DFT-PBEsol run on trigonal Li3LaBi2 in P-3m1, (0001) in-plane biaxial strain of +2%, no out-of-plane cell relaxation (remark: without LO-TO splitting) finished: highest zone-center phonon = 335 cm⁻¹